Calculated properties

* orthorhombic Ge3Si in Pmma, (010)-plane biaxial strain: +1.5%: PET-MAD-S 1.6 (machine-learned potential) lowest optical-branch frequency at the BZ center (negative for an imaginary mode) 70.22 cm^-1
* trigonal VTi3Hf2N6 in P-3m1: PBEsol lowest optical-branch frequency at the BZ center (negative for an imaginary mode) 85.39 cm^-1